Computed values

formula; space group; functional; calculated smallest valence-to-conduction band gap at the same k-point [eV]
BNbO4; I-4; HSE06; 6.463
LiNa2O3; Cm; r2SCAN+D3(BJ)-ATM; 2.246